Simulation summary

bixbyite indium oxide, Ir-on-In substitution, +3 charge state, spin-3/2, at the In site with 6 O neighbors at an average distance of 2.18 Å, near-S6 symmetry | HSE06 | total net spin on indium atoms: 0.04 electrons | total net spin on iridium atoms: 1.64 electrons | total net spin on oxygen atoms: 1.32 electrons